Fe₇Pt₂ (P3̄1m, no. 162) / TM / magnetic moment per atom: 2.20 μB per atom